Simulation summary

When SrZn₂ (space group #141) is calculated with DFT-r2SCAN, the electronic DOS in a window of about ±0.2 eV centered on the Fermi energy is 0.707 states/eV per atom, the direction-averaged Drude plasma frequency is 4.737 eV, the unscreened plasma energy in the basal plane is 4.929 eV, the bare c-axis plasma frequency ωp,c is 4.326 eV, the bulk resistivity × MFP, directional mean is 13.13 10⁻¹⁶ Ω m² and the product of resistivity and electron mean free path in the ab plane is 12.18 10⁻¹⁶ Ω m².